First-principles data

According to r2SCAN, tetragonal Mn3Ru [I4/mmm] has a largest atomic moment of 3.72 μB, a magnetisation of 0.85 T, a size of the spin polarisation at Fermi level of 65 % and a lead of parallel spins over the best other order of -341.6 meV per magnetic atom.
At the r2SCANh level, Li3ZnAlS4 [P21] shows a theoretical least direct gap of 4.87 eV and a density of 2.41 g/cm³.
At the r2SCAN level, RbMnI3 [I4/mcm] shows a theoretical band gap of 2.5 eV.
At the r2SCAN level, orthorhombic EuHfO3 [Imma] (remark: the magnetic order is undecided) shows a net magnetic moment of 1.4 μB per atom.
According to r2SCAN, monoclinic Ni3Te2 [P21/m] has an excess of the states just below the Fermi level over those just above of 24 % and a density of states on the side that has fewer of 0.65 per eV per atom.
At the HSE06 level, trigonal Al2Br2MgTe2 [P3m1] shows a theoretical least direct gap of 3.18 eV.
At the r2SCAN+rVV10 level, triclinic Br6Mg2Tl [P-1] shows a theoretical band gap of 1.6 eV.
At the HSE06 level, hexagonal Ba2F6Sr [P-62m] shows a theoretical least direct gap of 8.35 eV.
According to r2SCAN, monoclinic Ag2K3O4 [C2/m] has a formation energy of -0.9 eV per atom.
At the r2SCAN level, orthorhombic BeFe2Ge2 [Pnma] shows a bulk modulus of 121 GPa.
According to PBE, Pb2Al3I13 [R32] has a formation energy of -0.7 eV per atom.
According to DD-r2SCANH with spin-orbit coupling, tetragonal Br4CaCs2 [I4/mmm] has an excess of the least direct gap over the band gap by DD-r2SCANH of 0.01 eV.